At the r2SCAN+rVV10 level, Zr5ScC3 (space group Cm) shows a V/N of 17 Å³/atom.
According to r2SCAN+SOC, Ga3AlAsSb3 (space group P3m1) (-3% uniaxial strain along [11-20]) has a V/N of 27 Å³/atom.
According to PET-OMat-S (machine-learned potential), tetragonal Ir2PdAl3 (space group P4/mmm, No. 123) has a V/N of 14 Å³/atom.
At the PET-OMAD-S (machine-learned potential) level, cubic Mg3Y (space group Pm-3m, No. 221) shows a V/N of 25 Å³/atom.
According to r2SCAN meta-GGA, CdBi2Te2Se2 (space group C2) has a V/N of 32 Å³/atom.
At the r2SCAN meta-GGA level, trigonal CaZn5S4Se2 (space group P3m1, No. 156) shows a V/N of 22 Å³/atom.
According to GAM, CaInO6I (space group P312) has a V/N of 14 Å³/atom.
According to r2SCAN meta-GGA, tetragonal Ba4SbTe2Cl (space group I4/mmm, No. 139) has a V/N of 43 Å³/atom.